Simulation summary

HfRuBr6 in P-31m; r2SCAN+D3(BJ) (remark: doubtful); electron band mass: 1.58 m_e
ZrAgZn in P-6m2; LDA+SOC; mean Fermi velocity ⟨vF⟩: 4.027 10⁵ m/s
gallium magnesium germanide (GaMg2Ge) in R3m; GGA-PBEsol; elastic tensor component C13: 35.44 GPa; elastic tensor component C33: 62.63 GPa; elastic tensor component C44: 10.54 GPa; orientationally averaged unscreened plasma frequency: 6.020 eV; in-plane Drude plasma frequency: 5.012 eV; unscreened plasma frequency along c: 7.648 eV
Pd-Pt-Ag-Ga compound PdPtAgGa in I4/mmm; HISS; electronic density of states near the Fermi level (within about 0.2 eV): 0.205 states/eV per atom